With HSE, we obtain for Au_{Ni} in monoclinic Ni₂VPO₇ [#8] (1-in-6 replacement) (remark: doubtful: two programs disagree under PBEsol) a net magnetic moment of the simulation cell (spin only) of 11 μ_B.
Calculations on P_{O} (next to 2 Ba and 2 La) in orthorhombic BaLa₂O₄ [#63] (12.5% P doping) with LDA (remark: doubtful) yield a net magnetic moment of the simulation cell (spin only) of 0.141 μ_B and a maximum site-projected spin moment of 0.048 μ_B.
Calculations on Ga_{Zn} in hexagonal zinc telluride (ZnTe) [#181] (1-in-12 replacement) with LDA (remark: doubtful) yield a net magnetic moment of the simulation cell (spin only) of 0.024 μ_B and a maximum site-projected spin moment of 0.005 μ_B.
Calculations on neutral Ca_{Li} in tetragonal LiCaAs [#129] (24 atoms/cell) with LDA (remark: doubtful: the moment doesn't fit the electron count, so bands are partly filled on this k-mesh) yield a net magnetic moment of the simulation cell (spin only) of 0.628 μ_B and a maximum site-projected spin moment of 0.030 μ_B.
Calculations on neutral V_{Hg} in triclinic CdHgZn₂Se₄ [#1] (32 atoms/cell) with LDA (remark: doubtful) yield a net magnetic moment of the simulation cell (spin only) of 0.360 μ_B and a maximum site-projected spin moment of 0.096 μ_B.
With HSE, we obtain for neutral V_{O} (4-fold site) in double perovskite Ba₂EuNbO₆ [#87] (30 atoms/cell) a net magnetic moment of the simulation cell (spin only) of 20 μ_B and a maximum site-projected spin moment of 6.666 μ_B.
Calculations on As substituting for Se (next to 1 Mg and 3 Zn) in Mg3Cd2ZnSe6 [P3m1] (1 in 24) with r2SCAN+D3(BJ) yield a net magnetic moment of the simulation cell (spin only) of 1 μ_B and a maximum site-projected spin moment of 0.360 μ_B.
Calculations on Ge_{P} (next to 4 Al) in trigonal In₃Al₃P₂As₄ [#156] (1-in-6 replacement) with r2SCAN+D3(BJ)-ATM (remark: doubtful: the moment doesn't fit the electron count, so bands are partly filled on this k-mesh) yield a net magnetic moment of the simulation cell (spin only) of 0.556 μ_B and a maximum site-projected spin moment of 0.091 μ_B.
With LDA, we obtain for a neutral Na-on-Sn antisite in Na2CdSnO4 [P2/m] (32-atom cell) a net magnetic moment of the simulation cell (spin only) of 3 μ_B and a maximum site-projected spin moment of 0.464 μ_B.
Calculations on Ru_{Si} in CdI2-type silicon disulfide [#164] (1-in-9 replacement) with LDA (remark: doubtful: the moment doesn't fit the electron count, so bands are partly filled on this k-mesh) yield a net magnetic moment of the simulation cell (spin only) of 1.56 μ_B and a maximum site-projected spin moment of 0.760 μ_B.
Calculations on neutral I_{Pt} in a sheet of AcPtI (24 atoms/cell) with HSE (remark: doubtful) yield a net magnetic moment of the simulation cell (spin only) of 0.500 μ_B and a maximum site-projected spin moment of 0.018 μ_B.
Calculations on Se substituting for P (site 1 of 2) in Al4P2AsSb [I-4] (1 in 8) with HSE (remark: doubtful) yield a net magnetic moment of the simulation cell (spin only) of 0.000 μ_B and a maximum site-projected spin moment of 0.000 μ_B.
Calculations on Ir_{Pd} in trigonal ZrPd₂O₆ [#162] (1-in-6 replacement) with r2SCAN+D3(BJ)-ATM yield a net magnetic moment of the simulation cell (spin only) of 1 μ_B and a maximum site-projected spin moment of 0.521 μ_B.
Calculations on neutral Sb_{Te} (6-fold site) in a sheet of Bi₂Sb₂Se₃Te₃ (20 atoms/cell) with LAK yield a net magnetic moment of the simulation cell (spin only) of 1 μ_B and a maximum site-projected spin moment of 0.160 μ_B.
With GAM, we obtain for neutral V_{Ba} (8-fold site) in orthorhombic Ba₂SiSe₄ [#40] (28 atoms/cell) (remark: doubtful: the moment doesn't fit the electron count, so bands are partly filled on this k-mesh) a net magnetic moment of the simulation cell (spin only) of 1.84 μ_B and a maximum site-projected spin moment of 0.191 μ_B.
Calculations on neutral Liᵢ in rhombohedral Ba₄NiO₆ [#167] (44 atoms/cell) with r²SCAN yield a net magnetic moment of the simulation cell (spin only) of 1 μ_B and a maximum site-projected spin moment of 0.818 μ_B.